Computed values

orthorhombic Gd$_{4}$Au$_{2}$O$_{9}$ [Pbcn, orthorhombic] by r2SCAN+U, from the elastic constants → longitudinal sound speed of a polycrystal 4.76 km/s, shear sound speed of a polycrystal 2.51 km/s, Debye temperature from the elastic constants 348 K
orthorhombic MgZnO$_{2}$ [Pna2$_{1}$, orthorhombic] by r2SCAN with independent particles and HSE06's gap, where absorption reaches 1 per μm → photon energy at which absorption reaches 1 per μm 3.89 eV
monoclinic ZrVO$_{4}$ [P2/c, monoclinic] by DFT-r2SCAN → density 5.49 g/cm³, energy above competing phases 16 meV/atom, cohesive energy 6.79 eV/atom
Nb2MoO6 [P2/c] by r2SCAN+U → volume 12 Å³/atom
hexagonal InGaSe$_{3}$ [P6$_{1}$, hexagonal] by DFT-r2SCAN → calculated least direct gap 1.88 eV
monoclinic HfTiO$_{4}$ [P2/c, monoclinic] by r2SCAN+U → calculated band gap 3.7 eV; vs experiment: HfTiO4 (orthorhombic, Pbcn): optical gap = 3.42 eV (film, annealed, indirect allowed transition, XPS Hf:Ti 0.38:0.62, optical absorption)
antiperovskite Sc$_{3}$InC (1 1 0) by DFT-r2SCAN → surface energy 1.9 J/m2
K2Pb2Ti2O7 [P-3] by DFT-r2SCAN → density 4.75 g/cm³, energy above competing phases -3 meV/atom, cohesive energy 5.22 eV/atom